DFT results

With HSE06, we obtain for SiO₂/Si(001) interface with As substituted for Si, modeled with a dimer (at a coverage of 1.69 × 10¹⁴ atoms cm⁻²) (remark: includes band bending; an idealized interface; this method failed its lab check) a potential step from the dopant (rise of SiO2's bands against Si's) of -0.51 eV.
With r2SCAN, we obtain for amorphous La0.9Ga0.1O1.5 on GaN (remark: a learned potential made the glass) an insulator density of 5.923 g/cm³ and an insulator's optical permittivity of 4.072.
With r2SCAN+rVV10 with HSE06 band edges, we obtain for Mo0.25W0.75S2 on MoSeS an electron barrier from the lower sheet into the upper of 0.438 eV.
Calculations on NiAs-type RhTe (101̄1) on orthorhombic La₃TaO₇ (110) with r2SCAN+rVV10 with HSE06 band edges (remark: this method failed a lab check: a barrier's change between two metals on one substrate) yield an electron barrier of 2.62 eV and a hole barrier of 2.31 eV.
Calculations on P41212 SiO2(001) on I-43d Bi4Si3O12(100) with r2SCAN+rVV10 with HSE06 band edges yield a valence offset (film less substrate) of -1.11 eV.
With dielectric-dependent PBE0, we obtain for the amorphous Ta₀.₈Zr₀.₂O₂.₄/Ga₂AsP interface (remark: a learned potential made the glass; this method failed its lab check) a calculated insulator gap of 5.563 eV.
With r2SCAN+rVV10 with HSE06 band edges, we obtain for cubic HoTl (110) on cubic Gd₂O₃ (110) (remark: this method failed a lab check: a barrier's change between two metals on one substrate; 4f levels left out) an electron barrier of 0.71 eV and a hole barrier of 4.68 eV.
With r2SCAN+rVV10, we obtain for Fm-3m NiSi2(110) on Cmcm AgCuS(010) (remark: this method failed a lab check: work of separation) a work of separation of 1.43 J/m².
With r2SCAN+rVV10 with HSE06 band edges, we obtain for the monoclinic ZrS₃ (001)/rhombohedral GeSb₂Te₄ (0001) interface a valence offset (film less substrate) of -2.00 eV.
With r2SCAN+rVV10, we obtain for bilayer TaS₂ in the 1T phase a normal stiffness of 72.8 GPa/nm, a shear stiffness of 23.6 GPa/nm and a gap between the layers' outermost nuclei of 2.938 Å.
With r2SCAN+rVV10, we obtain for Pt3Sn(111) on MgO(001) (rock salt structure) (remark: this method failed a lab check: a work of adhesion's change between two substrates) a work of separation of 0.85 J/m², a work of adhesion (at most twice the metal's surface energy) of 0.85 J/m² and a contact angle of 120 degrees.
With r2SCAN+rVV10 with HSE06 band edges, we obtain for the cubic SrTiO₃ (100)/orthorhombic SrHfO₃ (010) interface a valence offset (film less substrate) of 0.47 eV and a conduction offset (film less substrate) of -1.93 eV.
With r2SCAN+rVV10, we obtain for cubic LaSe (100) grown on hexagonal Ta₅N₆ (0001) a work of separation of 1.69 J/m², a shortest distance across of 2.53 Å and a contact potential of -1.70 eV.
Calculations on Pnma TiSi(001) on P63/mmc MoS2(0001) with r2SCAN+rVV10 (remark: this method failed a lab check: work of separation) yield a work of separation of 0.70 J/m².
With r2SCAN with HSE06 band edges, we obtain for Gd5Si3 on Si(001), with segregated Sb (remark: this method failed its lab check; 4f levels left out) an electron barrier of 0.15 eV and a hole barrier of 0.97 eV.
With r2SCAN+rVV10 with HSE06 band edges, we obtain for the 2D heterostructure SnS/ZrNCl (remark: unreliable, as it has next to no gap) an electron barrier from the lower sheet into the upper of 1.582 eV.
With r2SCAN+rVV10, we obtain for L10 NbIr (101) grown on rock-salt CdO (100) (remark: this method failed a lab check: work of separation) a work of separation of 2.58 J/m².
Calculations on Mo₃Si on H-terminated diamond (111) with r2SCAN yield an interface energy of 1.65 J/m².
With r2SCAN, we obtain for a crystalline HfTiN₂/amorphous HfSiO₄ stack, interfacial oxygen 2 nm⁻² (remark: a learned potential made the glass) a work function of the parted electrode of 4.794 eV and a unrelaxed work of separation of 2.987 J/m².
Calculations on the hexagonal WS₂ (0001)/hexagonal ZnO (0001)A interface with r2SCAN+rVV10 with HSE06 band edges yield a valence offset (film less substrate) of 0.02 eV and a conduction offset (film less substrate) of -1.00 eV.
With r2SCAN+rVV10, we obtain for TiN (001) on top of Al-terminated Ta₂AlC (0001) a work of separation of 1.80 J/m², a work of adhesion (at most twice the metal's surface energy) of 1.80 J/m², a contact angle of 89 degrees and a spacing of 2.20 Å.
With r2SCAN+rVV10, we obtain for Cu (111) on top of MgTiO₃ (0001) a spacing of 2.28 Å.
With r2SCAN, we obtain for Mo2B on GaN(10-10) an interface energy of 2.11 J/m².
With r2SCAN+rVV10 with HSE06 band edges, we obtain for the trigonal CaZn₂As₂ (0001)/hexagonal InN (0001)A interface a valence offset (film less substrate) of 1.07 eV and a conduction offset (film less substrate) of 1.59 eV.
Calculations on the amorphous Y₀.₆Hf₀.₄O₁.₄₆N₀.₁₆/single-layer WS₂ interface with dielectric-dependent PBE0 (remark: a learned potential made the glass; this method failed its lab check) yield a calculated insulator gap of 5.151 eV.
With r2SCAN+rVV10, we obtain for fcc Ni (100) grown on ferroelectric orthorhombic ZrO₂ (100) a shortest distance across of 1.96 Å and an interface dipole of 0.56 eV.
With r2SCAN+rVV10 with HSE06 band edges, we obtain for bcc Na (100) on cubic AlP (110) (remark: this method failed a lab check: a barrier's change between two metals on one substrate) an electron barrier of 0.77 eV and a hole barrier of 1.49 eV.
With r2SCAN+rVV10 with HSE06 band edges, we obtain for the cubic Ca₃BiN (110)/X₁-La₂SiO₅ (100) interface a valence offset (film less substrate) of 4.35 eV and a conduction offset (film less substrate) of -1.19 eV.
Calculations on the interface of InₓGa₁₋ₓAs (x = 0.125) with AlAs₁₋ₓSbₓ (x = 0.125), pseudomorphic on InP(001) with HSE06+SOC yield an electron barrier from the first layer into the second of 0.523 eV, a hole barrier from the first layer into the second of 0.398 eV, a calculated first layer's gap of 0.616 eV and a calculated second layer's gap of 1.537 eV.
With r2SCAN+rVV10 with HSE06 band edges, we obtain for the loellingite FeAs₂ (101)/cubic Ge (110) interface a valence offset (film less substrate) of -0.62 eV and a conduction offset (film less substrate) of 0.03 eV.
With r2SCAN+rVV10, we obtain for AgMg (110) on top of Ta-terminated Ta₂B (001) a work of separation of 2.96 J/m², a work of adhesion (at most twice the metal's surface energy) of 2.18 J/m², a contact angle of 0 degrees and a spacing of 2.50 Å.
Calculations on Yb3Ge5 on AlGaSb2(001) with r2SCAN with HSE06 band edges (remark: this method failed a lab check: a barrier's change between two contacts on one III–V crystal; this method failed a lab check: a barrier's change between two nitrides or other such compounds on Si or Ge) yield an electron barrier of 0.69 eV and a hole barrier of 0.16 eV.